Q: What does r2SCAN give for hexagonal ThFe4Co (P-6m2)?
A: The net magnetic moment is 1.81 μB/atom.

Task: estimate the r2SCAN+rVV10 result for the (010) facet of orthorhombic Zr2TiO6 (Pbcn).
Answer: surface energy 1.54 J/m2